Calculated properties

DFT (PBEsol) run on PdBaAs (112̄0) surface (P6̄m2, no. 187), 10.8 Å thick film finished: γ_surf = 0.90 J/m²
DFT (PBEsol) run on Al₃Pd₂Nb (101) surface (P4/mmm, no. 123), 11.3 Å thick film finished: calculated energy gap = 0.00 eV
r2SCAN+rVV10 run on 2H-MoTe2 (P63/mmc), As substituting for Mo, 1 in 8 finished: lattice constant a = 3.603 Å, c = 14.07 Å, average nearest-neighbor distance at the 6-coordinate dopant site = 2.731 Å, per-atom volume change ΔV/V0 = 1.985 %
r2SCAN+D3(BJ) run on Zr₃HfS₈ (R3̄m, no. 166), two-dimensional (2D) nanosheet, 2-layer stack finished: ionization energy = 6.74 eV
r2SCAN+rVV10 run on WTaSe₃Te (P3m1, no. 156), neutral tellurium antisite on the tungsten site (next to 6 Se), 36-atom cell, μi = μi(pure element) (remark: doubtful: the cells may differ in a second way, such as a distortion that only some of them made, so their differences needn't come from the stated change) finished: defect formation enthalpy ΔHf = 3.80 eV
DFT (PBEsol) run on MgZn3Se3Te (R3m), (11-20) surface, 6.2 Å film finished: EA = 3.61 eV
rVV10 run on Bi2STeI2 (Pm), sheet, 1 layer finished: calculated energy gap = 1.41 eV
r2SCAN meta-GGA run on HgCdGeSe₄ (I4̄, no. 82) finished: volume per atom = 27.1 A^3/atom
HISS+SOC run on Al₄YMg (P3̄m1, no. 164), gold substituting for magnesium, 1-in-6 replacement finished: electronic density of states near the Fermi level (within about 0.4 eV) = 0.352 states/eV per atom
r2SCAN+rVV10 run on Co₂AsTe₂ (P6₃/mmc, no. 194), two-dimensional (2D) nanosheet, 2-layer stack finished: electronic density of states near the Fermi level (within about 0.2 eV) = 0.439 states/eV per atom
r2SCAN meta-GGA run on Pt₂B (010) surface (Pnnm, no. 58), 8.4 Å thick film finished: mean nearest-neighbour (NN) spacing = 2.118 Å, z_max − z_min of the slab's atomic positions = 7.217 Å, closest atom–atom distance = 2.079 Å
GAM run on Hf2Zr2CN (Cmmm), (100) surface, 7.5 Å film (remark: doubtful: it includes the strain energy of another functional's geometry) finished: γ_surf = 2.30 J/m²
r2SCAN meta-GGA run on Nb₃Si₂ (P4/mbm, no. 127) finished: c33 = 308.4 GPa, c44 = 137.7 GPa, Poisson's ratio (Hill) = 0.258, longitudinal sound speed in the polycrystalline material = 7.165 km/s, isotropic aggregate VS = 4.093 km/s, ΘD (elastic) = 539.0 K
rVV10 run on SnMgO₂ (Pmm2, no. 25) finished: formation energy = -1.94 eV per atom
r2SCAN meta-GGA run on GaV₄MgC₂ (P6̄m2, no. 187) finished: volume per atom = 12.5 A^3/atom
SevenNet-0 (machine-learned potential) run on SnRhIrSc₃ (I4/mmm, no. 139) finished: bulk modulus B = 117 GPa